Computed values

Crystal & Case & Method & Remark & Common logarithm of the forward reaction rate coefficient (per second, from the adsorbed state) at 250 °C \\
\hline
amorphous SiO2 with 4.1 OH per nm² & reaction O-[C4H12NSi]* + CoCp2 → O-Co(C5H5)* + [C4H12NSi]C5H5 (CoCp2 = bis(cyclopentadienyl)cobalt) at a full inhibitor layer of bis(dimethylamino)dimethylsilane (bound by SiMe2(NMe2)2 + H* → SiC4H12N* + C2H7N; 2.1 per nm²), less one molecule per cell,, 1.45 nm² cell, gas at 10 Pa & transition-state theory on HSE06-D3(BJ)//r2SCAN+rVV10 & not checked against measurements; from a constrained structure, not a true saddle; one patch of a glass that a learned potential made; the reference layer relaxed to a lower form; the slab has a lower form; with estimated vibrations & -22.8 \\